Computed values

* surface dissociation step Ti(NH2)Br* + * → Ti(NH)Br* + H* on N/Ti-terminated TiN(100): r2SCAN+rVV10//rev-vdW-DF2 (remark: this method puts whole depositions too far uphill) reaction energy for separately adsorbed reactants and products 0.51 eV
* zinc-blende SiGe, F interstitial defect, atomically ordered alloy, global-minimum geometry for each charge state q: DD-r2SCAN (remark: the same atoms are lower as another defect; not checked against measurements) (-1/+1) CTL above the VBM 0.32 eV, ∂(ε(+1/-1) − E_VBM)/∂P -30 meV/GPa, pressure dependence of the (+1/-1) level depth below EC, d(EC − ET)/dP 14 meV/GPa
* extra carbon atom in an interstitial position near the SiO2/SiC(1-100) boundary (4H polytype), 1.1 Å into the amorphous SiO2 from interface 1, bonded to 1 C + 1 O at charge +2, bonded to 1 O + 2 Si at charge -2: r2SCAN meta-GGA (remark: one site in one model; includes a wider rearrangement of the stack; the defect moves or rebonds away from this site; the same calculation in HSE06 missed its lab check) Hubbard U of the defect level, U_eff, with q = +1 as the middle charge state 0.30 eV, Hubbard U of the defect level, U_eff, with q = -1 as the middle charge state 0.92 eV
* aluminum nitride, C replacing N paired with a H interstitial defect, charge +1, spin 1/2, about Cs symmetry, nucleus: Al with 3 N at 1.83 to 1.88 Å, 1 H at 1.97 Å and 1 C at 2.03 Å, 2.03 Å from the atom with the most spin, mean of 2 alike: HSE06 hybrid DFT (remark: the isotropic part lacks core polarization) isotropic ²⁷Al HFCC -17.0 MHz, axial hyperfine coupling constant b of ²⁷Al with A∥ = a + 2b 3.56 MHz
* vacuum-separated Hf0.5Zr0.5O2 (112) slab containing 8 cation planes and constructed from the tetragonal structure (space group P42/nmc), indexed on a 3.6 × 3.6 × 5.2 Å cell, Hf and Zr in alternate planes, with 1 × (3 O replaced by 2 N) on each face per 37 Å² cell: r2SCAN+rVV10 (remark: not checked against measurements; it may have no barrier to the lower form; only metastable; the k-mesh can miss a band edge) electron affinity (EA) from the bulk conduction band minimum, higher-vacuum-level face 1.48 eV, electron affinity measured from the bulk EC to the lower of the two surface vacuum levels 1.41 eV
* O in place of one Al atom in the top plane of the Al/Sc-terminated Al3Sc(111) surface, O relaxes off the site: BEEF-vdW on rescaled rev-vdW-DF2 geometries (remark: the same calculation in rev-vdW-DF2 missed its lab check on pure metals; metastable, as a structure with a displaced host atom lies lower) O_Al defect formation energy with chemical potentials from gas-phase H2O minus H2 for O and the elemental solid for Al -0.41 eV, impurity segregation energy, E(this site) − E(same site type 4.9 Å deep) -1.00 eV
* a-InGaZnO4 cooled at a rate of 3 × 10¹² K/s, O atom (neighbours Ga at 1.82 Å (which has 4 O), Zn at 2.04 Å (4 O), In at 2.15 Å (5 O); 4.0 Å from the defect) at an O vacancy (charge 0; the missing O was bonded to 2 In and 1 Zn; nearest metals Zn at 1.6 Å, In at 1.9 Å, In at 1.9 Å, Ga at 3.3 Å and Zn at 3.6 Å): HSE06 ΔSCF on r2SCAN geometries (remark: not checked against measurements; a learned potential made the glass) O 1s binding energy relative to the average for oxygen in the defect-free film -0.24 eV
* OH-terminated amorphous HfO2 (6.7 OH nm⁻²), MoO2Cl2 adsorbed on a full inhibitor layer of aniline (bound by aniline + OH* → C6H6N* + H2O; 4.2 per nm²), less one molecule per cell,, 1.19 nm² supercell: r2SCAN+rVV10 (remark: not checked against measurements; includes a rearrangement of the surface; one patch of a glass that a learned potential made; the adsorbed precursor has a lower state, perhaps behind a barrier) ΔE_ads for the molecularly adsorbed state (negative = stable) -1.29 eV
* α-cristobalite SiO2(101) with a surface NH2 density of 4.9 nm⁻², band of the antisymmetric C-H stretch of CH3 bonded to N (the higher in wavenumber of 2 such; 2 modes per cell) at the reacting site after the step N-H* + Hf(NEtMe)4 → N-Hf(NEtMe)3* + HNEtMe, cell area 1.6 nm²: GGA-PBEsol (remark: not checked against measurements; one of several forms of this termination; the product may have lower forms; rough, from few k-points) integrated IR absorption intensity per cell, summed over both in-plane polarisations 30 km/mol
* amorphous In-Ga-Zn-O (In:Ga:Zn = 3:2:1), O atom (neighbours In at 2.10 Å (which has 5 O), In at 2.12 Å (5 O), In at 2.24 Å (6 O), In at 2.49 Å (5 O); 2.94 Å from the defect) at an O vacancy (charge +1; the missing O was bonded to 3 In; nearest metals In at 2.1 Å, In at 2.4 Å, In at 3.2 Å, In at 3.3 Å and Ga at 3.5 Å): HSE06 on r2SCAN geometries (remark: not checked against measurements; a learned potential made the glass; it may ionize in a larger cell; this form is never the stable one in HSE06) ¹⁷O isotropic hyperfine coupling constant -98.0 MHz, ¹⁷O hyperfine coupling Axx (smallest-magnitude principal value) -93.0 MHz, ¹⁷O hyperfine tensor eigenvalue of second-largest magnitude -94.0 MHz, ¹⁷O hyperfine principal value (largest in magnitude) -108 MHz
* gas-phase reaction ZrCpMe3 → ZrCpMe2 + Me: a collision-limit estimate on ωB97M-V//PBE0-D3(BJ) (remark: not checked against measurements) upper limit of log10 k∞ (k∞ in s⁻¹) at 200 °C -15.5, upper limit of log10 k∞ (k∞ in s⁻¹) at 300 °C -9.7, upper limit of log10 k∞ (k∞ in s⁻¹) at 400 °C -5.6
* an adlayer of C6H6 on W(110), 1.78 nm² cell: RPBE//rev-vdW-DF2 (remark: not checked against measurements; a forced packing, past saturation) adsorption energy per adsorbate averaged over the adlayer, 3.9 per square nanometre, negative if bound 0.89 eV
* gaseous WF5(OtBu)⁺, doublet, cation of: (tert-butoxo)pentafluorotungsten: ωB97X-D3(BJ) (remark: the ion is at best metastable) max. bond angle F-W-O 176 °
* cubic boron arsenide [F-43m], Zr replacing B, charge state +1, Zr relaxed off-center: GGA-PBEsol (remark: from a small supercell, whose images affect the defect strongly) length of each of the 3 shortest Zr–As contacts, counting neighbors of Zr and of its unrelaxed position 2.43 angstrom, k_stretch(Zr–As) for the 3 nearest As neighbouring Zr or its starting site 15.1 eV/Å², length of each of the 3 shortest Zr–B contacts, counting neighbors of Zr and of its unrelaxed position 2.63 angstrom, k_stretch(Zr–B) for the 3 nearest B neighbouring Zr or its starting site 2.1 eV/Å², d(Zr–As) for the 4th closest As atom among the neighbours of Zr and of its initial site 2.90 angstrom, k_stretch(Zr–As) for the 4th closest As to Zr among those adjacent to it or to its initial site 2.4 eV/Å²
* N-doped Pca2₁ HfO2 with N substituting on 3.12% of the anion sublattice and compensating O vacancies on 1.56% of O sites, epitaxial (001) film, in-plane biaxial strain of +2%, Hf32O61N2 supercell: r2SCAN meta-GGA (remark: not checked against measurements) orientationally averaged static dielectric constant, clamped cell 23.9, εzz^S (static, z along the film normal) 24.5, average high-frequency dielectric constant ε∞ 4.76, ε11^S (static, a = long axis) 20.7, κ along b (static, fixed strain) 26.6, static dielectric constant along the polar c axis at fixed strain 24.5
* the reaction CCN* → C2* + N* on Al/Ni-terminated NiAl(110): r2SCAN+rVV10//rev-vdW-DF2 (remark: the same calculation in rev-vdW-DF2 missed its lab check) reaction barrier measured from the adsorbed reactant 1.76 eV